Computed values

Crystal & Space group & Theory & Rb 4p PDOS per atom integrated over occupied states & Occupied Rb 4p band centre relative to the VBM [eV] & Pb 6s PDOS per atom integrated over occupied states & Occupied Pb 6s band centre relative to the VBM [eV] & Pb 6p PDOS per atom integrated over occupied states & Br 4p PDOS per atom integrated over occupied states \\
\hline
RbPbBr3 & Cmcm & r2SCAN+rVV10 & 6.0 & -9.73 & 2.0 & -6.50 & 1.4 & 5.5 \\